- a free-standing (111) film of 5 cation layers cut from monoclinic (P21/c) Hf0.5Zr0.5O2, Hf and Zr in alternate planes, with 5 H2O taken up on each face per 49 Å² cell: LDA on r²SCAN+rVV10 geometries (remark: the same calculation in r2SCAN+rVV10 missed its lab check) surface energy (mean of both faces, relative to the crystal and free H2O at 0 K) -1.0 J/m², energy change from the bare film (per H2O taken up, negative if favorable) -1.547 eV
- isolated slab with 6 metal-atom layers built from bulk antipolar Pbca ZrO$_{2}$ in the (010) orientation, indexed on a 10.1 × 5.3 × 5.1 Å cell, with 2 H2O taken up on each face per 51 Å² cell: LDA on r²SCAN+rVV10 geometries (remark: the same calculation in r2SCAN+rVV10 missed its lab check) surface energy (mean of both faces, relative to the crystal and free H2O at 0 K) 0.3 J/m², energy change from the bare film (per H2O taken up, negative if favorable) -2.375 eV
- free-standing (0001) film of 8 cation layers cut from layered hexagonal (P63/mmc) GaN, indexed on a 3.3 × 3.3 × 4.7 Å cell, bare: r²SCAN on r²SCAN+rVV10 geometries (remark: not checked against measurements) surface energy (mean of both faces) 0.4 J/m², energy relative to the bulk wurtzite (P63mc) phase 558.7 meV per cation, energy of the crystal that it was cut from relative to the bulk wurtzite (P63mc) phase 498.2 meV per cation, magnitude of the difference between its faces' vacuum levels 0.00 eV
- Cu (Fm-3m), (5 3 -1) free surface, unreconstructed, vicinal to (110): RPBE on rescaled PBEsol geometries (remark: not checked against measurements) surface energy 1.3 J/m²
- a free-standing (001) film of 6 cation layers cut from antipolar orthorhombic (Pbca) HfO2, indexed on a 10.0 × 5.2 × 5.0 Å cell, at -3% biaxial strain, bare: r²SCAN+rVV10 (remark: not checked against measurements) surface energy (mean of both faces, relative to the equally strained crystal) 2.2 J/m², energy relative to the bulk monoclinic (P21/c) phase without strain 696.8 meV per cation, energy of the equally strained crystal that it was cut from relative to the bulk monoclinic (P21/c) phase without strain 124.4 meV per cation, magnitude of the difference between its faces' vacuum levels 0.00 eV
- TiSi$_{2}$ (Fddd), (113)-oriented surface, outer planes as cut: Ti/Si/Si/Si at depths of 0.0/0.2/0.8/1.0 Å, axes: 4.8 × 8.3 × 8.5 Å: r²SCAN+rVV10//rev-vdW-DF2 (remark: not checked against measurements) surface energy 2.6 J/m²
- ZrAl$_{3}$ (I4/mmm), (103)-oriented surface, outer planes as cut: Zr/Al/Al/Al at depths of 0.0/0.4/0.8/1.2 Å, axes: 4.0 × 4.0 × 17.3 Å: r²SCAN+rVV10//rev-vdW-DF2 (remark: not checked against measurements) surface energy (at mid-range chemical potentials) 2.1 J/m²
- CoSi$_{2}$, (553)-oriented surface, fluorite structure, unreconstructed, terrace ending in a whole Si-Co-Si layer, vicinal to (111), lowest-energy edge termination in PBEsol at midway chemical potentials, whose least coordinated atom is Co with 6 neighbours, stoichiometric: r²SCAN+rVV10 on rescaled PBEsol geometries (remark: not checked against measurements) surface energy 2.1 J/m²
- Rh2Si (Pnma), (101) surface, outer planes as cut: Rh/Rh/Rh/Si at depths of 0.0/0.2/0.4/0.7 Å, number 2 by rising energy of 2 such terminations, which differ deeper down, axes: 5.5 × 3.9 × 7.4 Å: RPBE//rev-vdW-DF2 (remark: not checked against measurements) surface energy (at mid-range chemical potentials) 2.3 J/m²
- (001)-cut slab of alpha-PbO$_{2}$-type TiO$_{2}$ (Pbcn) with 7 cationic layers and vacuum on both sides, indexed on a 4.5 × 5.5 × 4.9 Å cell, bare: r²SCAN+rVV10 (remark: not checked against measurements) surface energy (mean of both faces) 1.6 J/m², magnitude of the difference between its faces' vacuum levels 0.00 eV
- Al3Sc (Pm-3m), (100) surface, outer planes as cut: Al2/AlSc/Al2/AlSc at depths of 0.0/2.0/4.1/6.1 Å: RPBE//rev-vdW-DF2 (remark: not checked against measurements) surface energy (at mid-range chemical potentials) 1.2 J/m²
- MoSi$_{2}$, (4 3 -3) free surface, C11b structure, unreconstructed, vicinal to (110): DFT (PBEsol) (remark: not checked against measurements) surface energy 2.6 J/m²
- freestanding (10-10)-oriented α-Al$_{2}$O$_{3}$ (corundum structure, R-3c) film 12 cation layers thick, indexed on a 4.8 × 4.8 × 13.0 Å cell, in-plane lattice relaxed, with areas as cut, bare: r²SCAN on r²SCAN+rVV10 geometries (remark: not checked against measurements) surface energy (mean of both faces) 2.4 J/m², energy relative to the bulk α (corundum, R-3c) phase 380.0 meV per cation, magnitude of the difference between its faces' vacuum levels 0.00 eV
- IrAl (Pm-3m), (110) surface: RPBE//rev-vdW-DF2 (remark: not checked against measurements) surface energy 1.6 J/m²
- a free-standing (110) film of 7 cation layers cut from rock salt (Fm-3m) ZnO, bare: one-shot HSE06 on r²SCAN+rVV10 orbitals and geometries (remark: not checked against measurements; it may have no barrier to the lower form; only metastable) surface energy (mean of both faces) 1.6 J/m², energy relative to the bulk wurtzite (P63mc) phase 632.9 meV per cation
- substrate-free film of 8 cation planes cut parallel to (100) from a halite-type MgO crystal (Fm-3m), at -2% biaxial strain, bare: HSE06 on r²SCAN+rVV10 geometries (remark: not checked against measurements) surface energy (mean of both faces, relative to the equally strained crystal) 0.9 J/m², energy relative to the bulk rock salt (Fm-3m) phase without strain 137.7 meV per cation, energy of the equally strained crystal that it was cut from relative to the bulk rock salt (Fm-3m) phase without strain 22.9 meV per cation, magnitude of the difference between its faces' vacuum levels 0.00 eV
- 4-cation-layer free-standing (0001) slab of hexagonal wurtzite AlN (P63mc), 2×2 cell, with 3 × (OH⁻ added on the positive face and H⁺ added on the negative face) per 33 Å² cell: r²SCAN on r²SCAN+rVV10 geometries (remark: not checked against measurements) surface energy (mean of both faces, relative to the crystal and free H2O at 0 K) -0.2 J/m², energy relative to the bulk wurtzite (P63mc) phase and free H2O at 0 K -45.9 meV per cation
- TiN (Fm-3m), (332) surface, unreconstructed, vicinal to N-ended (111), lowest-energy edge termination in PBEsol at midway chemical potentials, whose least coordinated atom is N with 3 neighbours, with 0.67 fewer N atoms per period than the crystal and its terraces would have: RPBE on rescaled PBEsol geometries (remark: not checked against measurements; a single point with large forces left, so relaxing it would change the energy) surface energy (chemical potentials midway between the pure elements' limits) 2.7 J/m²
- Al (Fm-3m), (111)-oriented surface, unreconstructed: DFT (PBEsol) (remark: not checked against measurements) surface energy 1.0 J/m² [observed: Al (Fm-3m): mean surface energy 0.98 J/m² (solid-vapor surface)]
- PtSi (Pnma), (102)-oriented surface, outer planes as cut: Si/Si/Pt/Si at depths of 0.0/0.1/0.3/0.4 Å, axes: 5.7 × 3.6 × 6.0 Å: rev-vdW-DF2 (remark: not checked against measurements) surface energy (at mid-range chemical potentials) 2.0 J/m², surface energy (Si-poor limit) 2.1 J/m², surface energy (Si-rich limit) 1.9 J/m²
- WAl$_{5}$ (P6$_{3}$22), (0001)-oriented surface, outer planes as cut: Al3/Al2W/Al3/Al2W at depths of 0.0/2.2/4.4/6.6 Å: r²SCAN+rVV10//rev-vdW-DF2 (remark: not checked against measurements) surface energy (at mid-range chemical potentials) 1.5 J/m²